Ni9Ti2Ge (P4/mmm, no. 123) by r²SCAN (remark: metallic, and in good metals electrons carry most of the heat) -> bulk over shear modulus 2.03, longitudinal sound speed 6.44 km/s, transverse sound speed 3.51 km/s, mean sound speed 3.92 km/s, Debye temperature 520 K, minimum lattice thermal conductivity 1.5 W/(m K)
Fe2DySi2 (I4/mmm, no. 139) by r²SCAN (remark: metallic, and in good metals electrons carry most of the heat) -> bulk over shear modulus 1.83, longitudinal sound speed 5.70 km/s, transverse sound speed 3.20 km/s, mean sound speed 3.56 km/s, Debye temperature 425 K, minimum lattice thermal conductivity 1.1 W/(m K)
SrCa3 (C2/m) by r²SCAN (remark: metallic, and in good metals electrons carry most of the heat) -> bulk over shear modulus 2.19, longitudinal sound speed 3.70 km/s, transverse sound speed 1.97 km/s, mean sound speed 2.20 km/s, Debye temperature 183 K, minimum lattice thermal conductivity 0.33 W/(m K)
ZnCoSc3 (Fmmm, no. 69) by r²SCAN (remark: metallic, and in good metals electrons carry most of the heat) -> bulk over shear modulus 3.08, longitudinal sound speed 4.83 km/s, transverse sound speed 2.30 km/s, mean sound speed 2.58 km/s, Debye temperature 291 K, minimum lattice thermal conductivity 0.75 W/(m K)
GaPtNiTi (I-4m2, no. 119) by r²SCAN (remark: metallic, and in good metals electrons carry most of the heat) -> bulk over shear modulus 2.68, longitudinal sound speed 5.09 km/s, transverse sound speed 2.54 km/s, mean sound speed 2.85 km/s, Debye temperature 353 K, minimum lattice thermal conductivity 0.98 W/(m K)
AlAu4Mg2Ca (R-3m, no. 166) by r²SCAN (remark: metallic, and in good metals electrons carry most of the heat) -> bulk over shear modulus 2.52, longitudinal sound speed 3.27 km/s, transverse sound speed 1.66 km/s, mean sound speed 1.87 km/s, Debye temperature 207 K, minimum lattice thermal conductivity 0.51 W/(m K)
Nb5Ta4Zr (P4/mmm, no. 123) by r²SCAN (remark: metallic, and in good metals electrons carry most of the heat) -> bulk over shear modulus 3.94, longitudinal sound speed 4.43 km/s, transverse sound speed 1.93 km/s, mean sound speed 2.18 km/s, Debye temperature 245 K, minimum lattice thermal conductivity 0.66 W/(m K)
AcPbO2Br (I4mm, no. 107) by r2SCAN+rVV10 -> bulk over shear modulus 1.55, longitudinal sound speed 2.97 km/s, transverse sound speed 1.75 km/s, mean sound speed 1.93 km/s, Debye temperature 204 K, minimum lattice thermal conductivity 0.45 W/(m K)
SnIrNb6 (Pm-3, no. 200) by r²SCAN (remark: metallic, and in good metals electrons carry most of the heat) -> bulk over shear modulus 2.31, longitudinal sound speed 5.54 km/s, transverse sound speed 2.91 km/s, mean sound speed 3.25 km/s, Debye temperature 371 K, minimum lattice thermal conductivity 0.93 W/(m K)
RhNbHf2 (P4/mmm, no. 123) by r²SCAN (remark: metallic, and in good metals electrons carry most of the heat) -> bulk over shear modulus 3.39, longitudinal sound speed 4.18 km/s, transverse sound speed 1.92 km/s, mean sound speed 2.17 km/s, Debye temperature 244 K, minimum lattice thermal conductivity 0.64 W/(m K)
Sc6Mg2ON (Fm-3m) by r²SCAN (remark: metallic, and in good metals electrons carry most of the heat) -> bulk over shear modulus 1.30, longitudinal sound speed 7.68 km/s, transverse sound speed 4.73 km/s, mean sound speed 5.22 km/s, Debye temperature 591 K, minimum lattice thermal conductivity 1.4 W/(m K)
V2Gd2O7 (Fd-3m, no. 227) by r2SCAN+U -> bulk over shear modulus 2.27, longitudinal sound speed 6.88 km/s, transverse sound speed 3.62 km/s, mean sound speed 4.05 km/s, Debye temperature 532 K, minimum lattice thermal conductivity 1.5 W/(m K)